MoIrNi (P21/m), -1.5% biaxial strain in the (001) plane, other dimensions held by DFT-HSE06 → density of states within about 0.2 eV of the Fermi level 0.526 states/eV per atom, energy relative to the unstrained cell 13.02 meV/atom, mean in-plane stress, positive in tension -10.89 GPa
CsTlTaCl6 (P3m1, trigonal) by DFT-r2SCAN → density of states within about 0.2 eV of the Fermi level 1.108 states/eV per atom
VMn2GaO6 (R3, rhombohedral), (0001) in-plane biaxial strain of -1.6% by DFT-PBEsol → density of states within about 0.2 eV of the Fermi level 0.426 states/eV per atom, spin polarisation near the Fermi level 93.89 %, largest spin moment on one atom 3.475 μB, energy relative to the unstrained cell 6.353 meV/atom, mean in-plane stress, positive in tension -5.907 GPa
TaNiB (Cmcm, orthorhombic), P = 4 GPa by DFT-HSE06 → density of states within about 0.2 eV of the Fermi level 0.233 states/eV per atom